According to r2SCAN, a Br_O center in cubic Dy2O3 (space group Ia-3) has a Bader charge of the Br atom (defect charge +1) of -0.69 e.